Calculated properties

orthorhombic HfO₂ (space group Pca2₁), As-on-Hf substitution (AsHf); r2SCAN with HSE06 band edges (remark: the host's gap may be too narrow; this method missed its lab check); transition level (+1/-1) above E_v 2.41 eV; transition level (+1/-1) below E_c 3.68 eV
4H-SiC, H in an interstitial position (Hᵢ), total spin moment of 1 μB in the 0 charge state and 0 μB in the -1 charge state, with a metastable structure in the -1 charge state; HSE (remark: one charge is never the lowest (negative U)); acceptor level (0/-1) above E_v 1.24 eV; acceptor level (0/-1) below E_c 1.90 eV